Computed values

Formula  Symmetry  Functional  Remark  Result
Ga2MgSe3Te  P1  r2SCAN+rVV10 and r2SCAN  signs depend on the cell's orientation  piezoelectric stress constant (e21) -0.01 C m⁻²; piezoelectric stress constant (e22) -0.01 C m⁻²; piezoelectric stress constant (e23) -0.01 C m⁻²; piezoelectric stress constant (e24) 0.01 C m⁻²; piezoelectric stress constant (e25) 0.11 C m⁻²; piezoelectric stress constant (e26) -0.02 C m⁻²
Na3O3SV  R3c  r2SCAN  signs depend on the cell's orientation  piezoelectric stress constant (e15) -0.07 C m⁻²; piezoelectric stress constant (e22) 0.08 C m⁻²; piezoelectric stress constant (e31) -0.08 C m⁻²; piezoelectric stress constant (e33) 0.07 C m⁻²